DFT results

formula & system & functional & remark & infrared intensity lost (per cell, as that of one line of the same height) [km/mol] \\
\hline
otherwise H-covered Si(110) & loss peak (mostly the Si-H stretch of SiH bonded to three Si) in the infrared difference spectrum (after less before, reacting groups only, field normal to the surface, 20 cm-1 line width) of the step Si2H5* → SiH* + SiH4(g) (at two bonded surface atoms (Si-Si2H5 and Si-H)), 1.3 nm² cell & r²SCAN+rVV10 & not checked against measurements; this method's intensities are noisy on Si and Ge, and weak ones by twofold or more; the product may have lower forms & 8.8 \\
OH-terminated α-Al2O3(0001) with 15.3 bridging OH nm⁻² & loss peak (mostly the O-H stretch of OH bonded to two Al; the higher in wavenumber of 2 such) in the infrared difference spectrum (after less before, reacting groups only, field normal to the surface, 20 cm-1 line width) of the step O-H* + MoOCl4 → O-MoOCl3* + HCl, in-plane cell area of 1.4 nm² & r²SCAN+rVV10 & not checked against measurements; the product may have lower forms & 25 \\
a-SiO2 (4.1 OH/nm²) & loss peak (mostly the Si-H stretch of SiH3 bonded to O) in the infrared difference spectrum (after less before, reacting groups only, field normal to the surface, 20 cm-1 line width) of the step O-H* + O-SiH3* → (O)2SiH2* + H2 (earlier: SiH3(NiPr2) binds at O-H and loses NiPr2 as HNiPr2), in-plane cell area of 1.5 nm² & r²SCAN+rVV10 & not checked against measurements; one small patch, and a learned potential made the glass; the product may have lower forms & 13 \\
β-Si3N4(0001) with 6.0 NH2 and 6.0 NH per nm² & loss peak (mostly the scissor of NH2 bonded to Si) in the infrared difference spectrum (after less before, reacting groups only, field normal to the surface, 20 cm-1 line width) of the step N-H* + Si(nPr)Cl3 → N-Si(nPr)Cl2* + HCl, 1.5 nm² cell & r²SCAN+rVV10 & not checked against measurements; the product may have lower forms & 60 \\